Calculated properties

Crystal  Symmetry  System  Functional  Remark  Seebeck coefficient α for a doping density of 1e+18/cm³ at 300 K [μV K⁻¹]  Seebeck coefficient α for a doping density of 1e+19/cm³ at 300 K [μV K⁻¹]  Seebeck coefficient α for a doping density of 1e+20/cm³ at 300 K [μV K⁻¹]  Seebeck coefficient α for a doping density of 1e+21/cm³ at 300 K [μV K⁻¹]
AgScS2  P-3m1  electrons  r2SCAN with spin–orbit coupling  The undoped crystal's own electrons and holes change the coefficient by 10 μV/K or more up to 10¹⁸ per cm³ at 900 K, and the second set's often at heavier doping and lower temperature too. Those values hang on the gap, and on giving electrons and holes the same relaxation time. r2SCAN usually makes a gap too narrow. HSE06 gives these bands a gap of 1.91 eV  -532  -336  -156  -51
Lu2O2S  P-3m1  holes  HSE06 with spin–orbit coupling  -  550  355  177  61